DFT results

Crystal, Symmetry, System, Method, Remark, Result
RbRaF6, "Pm-3, no. 200", +2% uniaxial deformation along [001], r2SCAN+SOC, -, volume 17.4 Å³ per atom
Zn2GaPN4, "I-4, no. 82", (001) in-plane biaxial strain of +1%, r²SCAN, without LO-TO splitting, top optical phonon 877 cm⁻¹
Ba2Ga4Te5Se3, "Pm, no. 6", -, r²SCAN, doubtful, hole mass (harmonic mean over directions) 0.696 m_e
Pt2ZnGa2, "P-3m1, no. 164", -, PBEsol, -, lowest optical phonon at the zone centre (negative if imaginary) 85.87 cm⁻¹
Ge2TiF8, "C2/m, no. 12", -, LDA, doubtful: it relaxed to a cell whose proportions differ from the given one's by over 8%, energy of formation -2.96 eV per atom
Hf3NbC4, "Cmmm, no. 65", -, PBEsol, -, resistivity at 300 K 15.2 μΩ cm
chalcopyrite cadmium tin arsenide, -, (100) in-plane biaxial strain of -1.5%, HISS, -, volume 27.4 Å³ per atom
Ir4P4Te3S, "R3, no. 146", -, r²SCAN, -, hole mass (harmonic mean over directions) 0.390 m_e; highest zone-centre vibration of the computed cell 403.2 cm⁻¹; energy of mixing from IrPTe and IrPS in the P213 structure 63.25 meV/atom
Hf3Sn, "Pm-3m, no. 221", at the lattice parameters of Ti3Sn, r²SCAN, -, mean distance to the nearest neighbour 2.938 Å; mean distance from the Hf site to its 12 nearest neighbours 2.938 Å
Sc3TiZn4, P4/mmm, -, HSE06, -, density of states within about 0.2 eV of the Fermi level 0.600 states/eV per atom
NbMoS3Se, P3m1, -0.75% uniaxial strain along [11-20], rVV10, -, volume 19.9 Å³ per atom
InGa5AlP7, "R3m, no. 160", -, HSE06, -, mean electron mass 0.37 electron masses
NaPVO4, I-4, on the lattice of NaBVO4, r²SCAN, "doubtful: the run may have ended in a false, metastable or unconverged electronic or spin state", lowest optical phonon at the zone centre (negative if imaginary) -920.9 cm⁻¹
Sc2InSe, "R-3m, no. 166", -, r²SCAN, -, "density of states within about 0.2 eV of the Fermi level 0.531 states/eV per atom; mean Fermi velocity 4.055 10⁵ m/s; Drude plasma energy (mean over directions) 3.645 eV; Drude plasma energy (in the basal plane) 3.753 eV; Drude plasma energy (along c) 3.420 eV; resistivity times mean free path, ρλ (mean over directions) 17.29 10⁻¹⁶ Ω m²"
Sr2HfSe4, Pbam, -, PET-OMat-S (machine-learned potential), -, lowest optical phonon at the zone centre (negative if imaginary) -38.55 cm⁻¹
Y2Sc6C, "Fm-3m, no. 225", -, HSE06, -, calculated band gap 0.00 eV